First-principles data

compound & symmetry & case & experiment & functional & remark & result \\
\hline
NaCl & Cmcm & on the lattice of InCl & unstrained NaCl (Fm-3m): band gap = 8.81 eV & r2SCAN+rVV10 & - & theoretical smallest direct gap 4.631 eV \\
IrMgRuTa & #216 & - & - & mTASK & doubtful: the gap is so narrow that the bands may be crossed or inverted & theoretical smallest direct gap 0.135 eV \\
MgZn4Se2Te3 & R3m & - & - & TASK & - & theoretical smallest direct gap 1.963 eV \\
HP-Bi$_2$O$_3$ & #159 & - & Bi2O3 (β, tetragonal, P-421c): band gap = 2.58 eV & OFR2 & - & theoretical smallest direct gap 1.638 eV \\
GaN$_4$ScY$_2$ & #160 & on the lattice of Y2ScInN4 & - & r2SCAN meta-GGA & - & theoretical smallest direct gap 1.860 eV \\
As$_2$Ba$_3$Cd$_3$H$_3$Sb & #146 & - & - & TM & - & theoretical smallest direct gap 1.219 eV \\
AgAlTe2 & I-42d & +0.8% biaxial strain in the (110) plane & unstrained AgAlTe2 (chalcopyrite, I-42d): band gap = 2.2 eV & HISS+SOC & - & theoretical smallest direct gap 2.202 eV \\
chalcopyrite AgGaS$_2$ & - & -1.5% biaxial strain in the (001) plane & unstrained AgGaS2 (I-42d): band gap = 2.7 eV (300 K, thermal gap) & optB88-vdW & - & theoretical smallest direct gap 0.945 eV \\
Ag4HClBr2 & P2/m & - & - & M06-SX & - & theoretical smallest direct gap 2.096 eV \\
AgScSe$_2$ & #156 & - & - & DFT (PBEsol) & - & theoretical smallest direct gap 1.376 eV \\
K$_2$Se$_3$Sn & #2 & -1.5% biaxial strain in the (001) plane, other dimensions held & - & DFT (PBEsol) & - & theoretical smallest direct gap 1.592 eV \\
Hg$_2$MgS$_3$ & #36 & - & - & Hartree-Fock & - & theoretical smallest direct gap 7.970 eV \\
pyrochlore Lu$_2$O$_7$Ti$_2$ & #227 & +0.5% biaxial strain in the (001) plane & - & DD-RSH-CAM+SOC & - & theoretical smallest direct gap 5.467 eV \\
F$_4$GaTl & #123 & - & - & HSE06 hybrid DFT & doubtful: two programs disagree under PBEsol & theoretical smallest direct gap 5.775 eV \\
K$_2$Na$_2$O$_4$Sn & #12 & on the lattice of K2Na2PbO4 & - & HSE06 hybrid DFT & - & theoretical smallest direct gap 2.720 eV \\
Bi$_3$Br$_2$ISr$_6$ & #12 & +4.5% biaxial strain in the (001) plane, other dimensions held & - & HSE06 hybrid DFT & - & theoretical smallest direct gap 1.345 eV; energy relative to the unstrained cell 27.36 meV/atom; mean in-plane stress, positive in tension 2.258 GPa \\